Calculated properties

According to r2SCAN+U+rVV10, Mn4(As3O6)(OH)5 (P-1) (remark: the magnetic order is undecided) has a magnetic moment per atom of 0.00 μ_B/atom.